DFT results

Formula, Symmetry, System, Functional, Remark, Result, measured
ZrTiPd2Cu2In2, P-4m2, -, r2SCAN, -, density 8.959 g/cm³; average distance from each atom to its closest neighbor 2.746 Å, -
Na2CuAsS4, I-42m, -, r2SCAN, -, min. optical phonon freq. at Γ (imag. as negative) 74.89 1/cm, -
PbSnS2, P63mc, -, LDA, -, theoretical bandgap energy 0.62 eV, PbSnS2 (Pnma): optical gap 1.05 eV
Bi2O2Te, I4/mmm, +3% uniaxial strain along [001], PBEsol, -, min. optical phonon freq. at Γ (imag. as negative) 47.00 1/cm, -
K2NaLiZn2O4, Cm, -, r2SCAN, -, density 3.539 g/cm³; average distance from each atom to its closest neighbor 2.126 Å; lattice parameter a 12.02 Å; lattice parameter b 3.389 Å; c-axis length 8.503 Å; lattice angle β of the conventional cell 124.9 degrees, -
Sc3InAl2N6, P-3m1, -, PBEsol, without LO-TO splitting, top zone-centre optical mode 714 1/cm, -
SrCu3S2O2, Amm2, -, r2SCAN, -, atomic volume 17.4 Å3/atom, -
K2HgSiSe4, I-42m, uniaxial [001] strain of -1.2%, LDA, -, theoretical bandgap energy 1.77 eV, -